First-principles data

Calculations on cesium tungstate [I-42m] with HSE12 yield a C33 of 15.29 GPa, a C44 of 1.56 GPa, a νH of 0.423, a longitudinal acoustic velocity (polycrystalline average) of 2.198 km s⁻¹, a vt (polycrystal) of 0.805 km s⁻¹ and an elastic-constant Debye temperature TD of 84.63 K. Calculations on CuYSi [P4/nmm] with PBEsol yield a C33 of 169.4 GPa, a C44 of 65.01 GPa, a directionally averaged bare plasma frequency of 3.059 eV, a bare in-plane plasma frequency ωp,ab of 3.486 eV, a Drude plasma frequency for light polarized along c of 1.938 eV and a direction-averaged ρλ of 22.67 10⁻¹⁶ Ω m². With HSE06, we obtain for PdRh3Ca2 [R-3m] a C33 of 195.5 GPa, a C44 of 55.73 GPa, a νH of 0.320, a longitudinal acoustic velocity (polycrystalline average) of 5.031 km s⁻¹, a vt (polycrystal) of 2.591 km s⁻¹ and an elastic-constant Debye temperature TD of 330.8 K. With HSE06, we obtain for CuRhYSi2 [I-4m2] a C33 of 233.4 GPa, a C44 of 82.21 GPa, a νH of 0.299, a longitudinal acoustic velocity (polycrystalline average) of 5.945 km s⁻¹, a vt (polycrystal) of 3.184 km s⁻¹ and an elastic-constant Debye temperature TD of 420.1 K. With PBEsol, we obtain for Al2CuRu3 [P3m1] a C33 of 355.0 GPa, a C44 of 30.41 GPa, a directionally averaged bare plasma frequency of 4.207 eV, a bare in-plane plasma frequency ωp,ab of 4.625 eV, a Drude plasma frequency for light polarized along c of 3.211 eV and a direction-averaged ρλ of 9.672 10⁻¹⁶ Ω m². Calculations on Ni3W4 [P6/mmm] with PBEsol yield a C33 of 602.8 GPa, a C44 of 100.9 GPa, a νH of 0.373, a longitudinal acoustic velocity (polycrystalline average) of 5.015 km s⁻¹, a vt (polycrystal) of 2.256 km s⁻¹ and an elastic-constant Debye temperature TD of 319.8 K. With PBEsol, we obtain for LiNaTeO4 [I-4] a C33 of 24.79 GPa, a C44 of 9.50 GPa, a νH of 0.372, a longitudinal acoustic velocity (polycrystalline average) of 3.381 km s⁻¹, a vt (polycrystal) of 1.524 km s⁻¹ and an elastic-constant Debye temperature TD of 201.6 K. Calculations on Ga2Zn2YSr [P-3m1] with r²SCAN yield a C33 of 74.44 GPa, a C44 of 33.08 GPa, a νH of 0.204, a longitudinal acoustic velocity (polycrystalline average) of 4.518 km s⁻¹, a vt (polycrystal) of 2.753 km s⁻¹ and an elastic-constant Debye temperature TD of 321.4 K. Calculations on SrCuIn3 [I4mm] with PBEsol yield a C33 of 81.13 GPa, a C44 of 29.62 GPa, a directionally averaged bare plasma frequency of 5.882 eV, a bare in-plane plasma frequency ωp,ab of 5.953 eV, a Drude plasma frequency for light polarized along c of 5.738 eV and a direction-averaged ρλ of 13.20 10⁻¹⁶ Ω m². Calculations on RbKAg2Se2 [P4mm] with PBEsol+D3(BJ)-ATM yield a C33 of 56.73 GPa, a C44 of 9.62 GPa, a νH of 0.322, a longitudinal acoustic velocity (polycrystalline average) of 3.171 km s⁻¹, a vt (polycrystal) of 1.625 km s⁻¹ and an elastic-constant Debye temperature TD of 186.4 K. Calculations on PdHfGe [P6_3mc] with PBEsol yield a C33 of 204.5 GPa, a C44 of 72.80 GPa, a directionally averaged bare plasma frequency of 2.372 eV, a bare in-plane plasma frequency ωp,ab of 2.570 eV, a Drude plasma frequency for light polarized along c of 1.916 eV and a direction-averaged ρλ of 37.44 10⁻¹⁶ Ω m². Calculations on BiCaBaF [P4/nmm] with PBEsol yield a C33 of 43.51 GPa, a C44 of 17.62 GPa, a νH of 0.289, a longitudinal acoustic velocity (polycrystalline average) of 3.114 km s⁻¹, a vt (polycrystal) of 1.696 km s⁻¹ and an elastic-constant Debye temperature TD of 182.4 K. With PBEsol, we obtain for CdAg2Se4 [I4_1/a] a C33 of 100.2 GPa, a C44 of 11.83 GPa, a νH of 0.399, a longitudinal acoustic velocity (polycrystalline average) of 3.243 km s⁻¹, a vt (polycrystal) of 1.328 km s⁻¹ and an elastic-constant Debye temperature TD of 159.3 K. With PBEsol, we obtain for GaOsSr2 [R3m] a C33 of 22.30 GPa, a C44 of 3.64 GPa, a directionally averaged bare plasma frequency of 3.253 eV, a bare in-plane plasma frequency ωp,ab of 3.277 eV, a Drude plasma frequency for light polarized along c of 3.205 eV and a direction-averaged ρλ of 19.86 10⁻¹⁶ Ω m². Calculations on AuLiZn6Pt4 [I4/mmm] with r²SCAN yield a C33 of 164.5 GPa, a C44 of 75.39 GPa, a νH of 0.333, a longitudinal acoustic velocity (polycrystalline average) of 4.063 km s⁻¹, a vt (polycrystal) of 2.032 km s⁻¹ and an elastic-constant Debye temperature TD of 279.5 K. With HSE06, we obtain for RhCoScSi2 [I-4m2] a C33 of 319.2 GPa, a C44 of 94.46 GPa, a νH of 0.260, a longitudinal acoustic velocity (polycrystalline average) of 7.148 km s⁻¹, a vt (polycrystal) of 4.072 km s⁻¹ and an elastic-constant Debye temperature TD of 554.8 K. Calculations on Cu3Pt2 [R-3m] with HSE06 yield a C33 of 278.3 GPa, a C44 of 48.08 GPa, a νH of 0.325, a longitudinal acoustic velocity (polycrystalline average) of 4.474 km s⁻¹, a vt (polycrystal) of 2.278 km s⁻¹ and an elastic-constant Debye temperature TD of 319.7 K. With PBEsol, we obtain for V2ZrB2 [I4/mmm] a C33 of 505.2 GPa, a C44 of 172.7 GPa, a directionally averaged bare plasma frequency of 4.942 eV, a bare in-plane plasma frequency ωp,ab of 5.131 eV, a Drude plasma frequency for light polarized along c of 4.540 eV and a direction-averaged ρλ of 9.987 10⁻¹⁶ Ω m². With PBEsol, we obtain for PbAgKF6 [P312] a C33 of 18.22 GPa, a C44 of 9.94 GPa, a νH of 0.343, a longitudinal acoustic velocity (polycrystalline average) of 2.637 km s⁻¹, a vt (polycrystal) of 1.290 km s⁻¹ and an elastic-constant Debye temperature TD of 161.5 K. With PBEsol, we obtain for WInScO6 [P-31c] a C33 of 192.8 GPa, a C44 of 73.13 GPa, a νH of 0.301, a longitudinal acoustic velocity (polycrystalline average) of 6.244 km s⁻¹, a vt (polycrystal) of 3.332 km s⁻¹ and an elastic-constant Debye temperature TD of 485.9 K. Calculations on AuPt2Mg3 [P4/mmm] with AM05 yield a C33 of 140.0 GPa, a C44 of 78.26 GPa, a νH of 0.307, a longitudinal acoustic velocity (polycrystalline average) of 4.051 km s⁻¹, a vt (polycrystal) of 2.137 km s⁻¹ and an elastic-constant Debye temperature TD of 282.6 K. Calculations on ZnCs2F4 [I4/mmm] with PBEsol yield a C33 of 54.21 GPa, a C44 of 9.07 GPa, a νH of 0.316, a longitudinal acoustic velocity (polycrystalline average) of 3.278 km s⁻¹, a vt (polycrystal) of 1.700 km s⁻¹ and an elastic-constant Debye temperature TD of 213.9 K. With PBEsol, we obtain for RuLaGeN [P4/nmm] a C33 of 272.2 GPa, a C44 of 67.02 GPa, a νH of 0.329, a longitudinal acoustic velocity (polycrystalline average) of 5.259 km s⁻¹, a vt (polycrystal) of 2.658 km s⁻¹ and an elastic-constant Debye temperature TD of 344.9 K. With PBEsol, we obtain for HfW2N3 [R32] a C33 of 771.0 GPa, a C44 of 170.7 GPa, a νH of 0.260, a longitudinal acoustic velocity (polycrystalline average) of 6.386 km s⁻¹, a vt (polycrystal) of 3.638 km s⁻¹ and an elastic-constant Debye temperature TD of 550.1 K. Calculations on Y3AsTe2 [P-3m1] with PBEsol yield a C33 of 98.11 GPa, a C44 of 60.04 GPa, a νH of 0.274, a longitudinal acoustic velocity (polycrystalline average) of 4.451 km s⁻¹, a vt (polycrystal) of 2.483 km s⁻¹ and an elastic-constant Debye temperature TD of 275.6 K. With HSE06, we obtain for ScAg2Ge [P4/mmm] a C33 of 95.91 GPa, a C44 of 31.41 GPa, a νH of 0.333, a longitudinal acoustic velocity (polycrystalline average) of 4.139 km s⁻¹, a vt (polycrystal) of 2.071 km s⁻¹ and an elastic-constant Debye temperature TD of 261.3 K. With PBEsol, we obtain for AlCuNiTi [P6_3mc] a C33 of 298.3 GPa, a C44 of 58.61 GPa, a νH of 0.292, a longitudinal acoustic velocity (polycrystalline average) of 6.490 km s⁻¹, a vt (polycrystal) of 3.519 km s⁻¹ and an elastic-constant Debye temperature TD of 493.5 K. With PBEsol, we obtain for silver tetrachloroaluminate [I-4] a C33 of 12.13 GPa, a C44 of 5.22 GPa, a νH of 0.281, a longitudinal acoustic velocity (polycrystalline average) of 1.965 km s⁻¹, a vt (polycrystal) of 1.084 km s⁻¹ and an elastic-constant Debye temperature TD of 118.7 K. Calculations on InAuTi [P6_3/mmc] with PBEsol yield a C33 of 198.4 GPa, a C44 of 38.71 GPa, a directionally averaged bare plasma frequency of 4.096 eV, a bare in-plane plasma frequency ωp,ab of 2.587 eV, a Drude plasma frequency for light polarized along c of 6.079 eV and a direction-averaged ρλ of 10.32 10⁻¹⁶ Ω m². With PBEsol, we obtain for Bi2PbSrCs2 [P-4m2] a C33 of 21.83 GPa, a C44 of 3.90 GPa, a νH of 0.357, a longitudinal acoustic velocity (polycrystalline average) of 1.949 km s⁻¹, a vt (polycrystal) of 0.919 km s⁻¹ and an elastic-constant Debye temperature TD of 86.21 K. Calculations on Sn2Si7C [R3m] with PBEsol yield a C33 of 186.4 GPa, a C44 of 41.28 GPa, a νH of 0.270, a Vickers hardness predicted by an empirical model of 7.075 GPa, a longitudinal acoustic velocity (polycrystalline average) of 6.397 km s⁻¹ and a vt (polycrystal) of 3.593 km s⁻¹. With PBEsol, we obtain for GaAlNa2S4 [I-42m] a C33 of 136.8 GPa, a C44 of 15.33 GPa, a νH of 0.280, a longitudinal acoustic velocity (polycrystalline average) of 4.628 km s⁻¹, a vt (polycrystal) of 2.558 km s⁻¹ and an elastic-constant Debye temperature TD of 315.2 K.